Simulation summary

A Ga atom (bonded to 5 O at 1.86 to 2.14 Å) in amorphous InGaZnO4 (defect-free, quenched sample 7) was studied in LAK on r²SCAN geometries (remark: such values missed their lab check; a learned potential made the glass), where its gallium-71 quadrupolar coupling C_Q equals 19.8 MHz.
A Ga atom (bonded to 4 O at 1.83 to 1.86 Å) (the higher in coupling of 2 such) in amorphous In-Ga-Zn-O (In:Ga:Zn = 2:3:1) (pristine, quenched model 1) was studied in r²SCAN with semicore states (remark: such values missed their lab check; a learned potential made the glass), where its gallium-71 quadrupolar coupling C_Q equals 11.2 MHz.
A Ga atom (bonded to 4 O; 3.56 Å from the defect) at interstitial H (charge -1; as a hydroxyl; nearest metals Ga at 2.4 Å, Ga at 2.4 Å, Ga at 2.5 Å, In at 2.7 Å and In at 2.9 Å) in amorphous In-Ga-Zn-O (In:Ga:Zn = 1:4:1) was studied in HSE06 on r²SCAN geometries (remark: such values missed their lab check; a learned potential made the glass; metals trap two of the electrons, and in HSE06 such forms are almost never as stable as charge +1; includes a lasting rearrangement of the glass), where its gallium-71 quadrupolar coupling C_Q equals 23.1 MHz.
A Ga atom (bonded to 4 O; 3.59 Å from the defect) at interstitial H (charge +1; as a hydroxyl; nearest metals In at 2.6 Å, In at 2.7 Å, Ga at 2.9 Å, In at 3.0 Å and Ga at 3.1 Å) in amorphous In-Ga-Zn-O (In:Ga:Zn = 3:1:2) was studied in LAK on r²SCAN geometries (remark: such values missed their lab check; a learned potential made the glass), where its gallium-71 quadrupolar coupling C_Q equals 10.7 MHz.